Crystal  System  Theory  Remark  E_a for diffusion (highest transition state on the easiest route through the glass vs. the most stable site) [eV]
amorphous-phase Nb2O5  one N2 molecule, at one cell's bottleneck, in a ring of 7 Nb and 7 O atoms, centred 2 Å from the nearest atom of the undisturbed glass, closest contact N to O 2.38 Å  r2SCAN+rVV10  not checked against measurements; a learned potential made the glass; bonds of the glass change; a lower path may be missing; the energy may include a settling of the glass  2.74
amorphous-phase WO3  one Ar atom, at one cell's bottleneck, centred 3.4 Å from the nearest atom of the undisturbed glass, closest contact Ar to O 3.40 Å  PBE0-D3(BJ) on r2SCAN+rVV10 geometries  not checked against measurements; a learned potential made the glass; its cells are open ones, with large voids; one of the path's saddles is unconfirmed, so the barrier may be too low; counted from a lower form of the glass  0.11
amorphous La2Si2O7  one Ne atom, at one cell's bottleneck, centred 1.87 Å from the nearest atom of the undisturbed glass, closest contact Ne to O 2.37 Å  rev-vdW-DF2 on r2SCAN+rVV10 geometries  not checked against measurements; a learned potential made the glass; bonds of the glass change; the gas only turns or shifts at the saddle; counted from a lower form of the glass; a structure isn't fully relaxed; the top is approximate, as no saddle converged  1.38